Computed values

Q: What does RPBE//rev-vdW-DF2 give for the reaction Rh(Me-amd)(CO)2* → Rh(CO)2* + Me-amd* on Al/Rh-terminated RhAl(110) (Me-amd: N,N'-dimethylacetamidinate)?
A: The activation barrier from the adsorbed reactant is 0.02 eV and the energy of the transition state relative to the gas-phase reactant is -0.98 eV.

Q: What does HSE06 give for interstitial B in 4H-SiC in P63mc (net spin 0 μB at charge +3 and 1 μB at charge +2, in a metastable form at charge +3) (remark: such values missed their lab check)?
A: The emission width at 0 K (electron capture at charge +3) is 0.44 eV.

Q: What does r2SCAN give for a complex of an oxygen vacancy defect and a tin substitutional on indium in IGZO in P2/m, no. 10 (ordered cations, In-site coordination 6 O (2.19 Å mean) and O-site coordination 3 In + 1 Zn (2.12 Å mean), magnetic moment 1 μB at charge +2 and 0 μB at charge +1) (remark: one charge is never the lowest (negative U); the pair isn't bound at some charges; such energies were too low in their lab check)?
A: The vertical photoionization energy (electron release from charge +1) is 1.70 eV and the vertical emission energy if radiative (hole capture at charge +1) is 0.09 eV.

Q: What does HSE06 on r²SCAN geometries give for an O atom (bonded to 1 Ga and 3 Zn at 1.89 to 2.07 Å) in a-In–Ga–Zn–O with cation ratio In:Ga:Zn = 1:3:2 (quenched, defect-free, sample ID 4) (remark: such values missed their lab check; a learned potential made the glass)?
A: The quadrupole coupling C_Q of ¹⁷O is -2.07 MHz.

Q: What does RPBE ΔSCF on r²SCAN+rVV10 geometries give for a surface Ni atom (bonded to 6 Al and 4 Ni, and to Si and I of the adsorbate; level with the adsorbate-free surface's top heavy atom; one of 2 alike) beside intact adsorbed SiH2I2 on clean (110)-oriented NiAl surface (areal coverage of 1.08 per square nanometer) (remark: its lab check passed, but had no case like this; partly dissociated, with a bond stretched by over 18%)?
A: The core-level Ni 2p3/2 binding energy (from the Fermi level, calibrated to one measured line) is 853.04 eV and the core-level Ni 2p3/2 binding-energy shift (relative to the substrate's own line) is 0.17 eV.

Task: estimate the rev-vdW-DF2 result for atomic H adsorbed on Rh(111) precovered with 3.0 CH2CHCH2 per nm² (1.01 nm² cell).
Answer: net Bader charge on the adsorbate -0.18 e, work function change on adsorption 0.01 eV and highest harmonic wavenumber of the adsorbate 1087 cm-1

Q: What does transition-state theory on RPBE//r²SCAN+rVV10 give for the etch step Br2(g) → Br (on its neighbour Si) + Br (on the site's own Si), with the surface's Si-Si parted (the first reaction of Br2 near the Si-Si back bond of (*Si)2(*SiH)SiH) on dimer-reconstructed Si(100)-(2×1) surface with each dimer atom capped by one H (lateral cell area of 1.18 nm²) (remark: r2SCAN+rVV10 missed its lab check on barriers; another bond may react more easily)?
A: The log10 of the rate of crossing the barrier in s⁻¹ (from the gas at 1 Torr, per free site, 25 °C) is -7.1, the log10 of the rate of crossing the barrier in s⁻¹ (from the gas at 1 Torr, per free site, 250 °C) is -3.1 and the log10 of the rate of crossing the barrier in s⁻¹ (from the gas at 1 Torr, per free site, 600 °C) is -0.8.

Q: What does B2GP-PLYP-D3(BJ)//ωB97X-D3(BJ) give for the gas-phase dissociative electron attachment e⁻ + MgH(iPr) → MgH⁻ + iPr (remark: not checked against measurements)?
A: The thermochemical threshold energy at 0 K is 1.42 eV.